| compound | symmetry | theory | average Bader volume of Sr [Å3] | average Bader volume of Te [Å3] | average Bader volume of Se [Å3] |
|---|---|---|---|---|---|
| Se2 Sr3 Te1 | P-3m1 | r²SCAN+rVV10 | 19.9 | 50.2 | 42.5 |